DFT results

Al₂CoSc₈ (Immm, orthorhombic) by r2SCAN -> ρλ along the worst axis 37.0 ×10⁻¹⁶ Ω m², spin polarisation of the current 13 %
Ga₃Nb₂ (P4/m, tetragonal) by r2SCAN -> ρλ along the worst axis 19.5 ×10⁻¹⁶ Ω m²
La₂Mg₉Sr (R3̄m, rhombohedral) by r2SCAN -> ρλ along the worst axis 21.2 ×10⁻¹⁶ Ω m²
NiRhSn₄ (P4/mmm, tetragonal) by r2SCAN -> ρλ along the worst axis 19.6 ×10⁻¹⁶ Ω m²